Simulation summary

When Mg on Zr's site next to Sc on Zr's site in monoclinic ZrO2 [P21/c] (charge -1) is calculated with r²SCAN, the Bader charge of one Zr atom 4.6 Å from the defect center is 2.65 e. We ran r²SCAN on the (La_Hf–V_O) defect complex in HZO (HfZrO4) [Pc] (polar orthorhombic phase, Hf and Zr in alternate (001) planes, charge -3, on the O site with 2 Hf at 2.04 to 2.13 Å and 1 Zr at 2.17 Å, atom: Zr with 6 O at 2.07 to 2.58 Å, 2.0 Å from the defect) (remark: the vacancy's electrons may be shared out unevenly) and found that its net Bader charge on Zr in the ground state is 1.81 e and its defect-induced change in the Bader charge on zirconium is -0.86 e.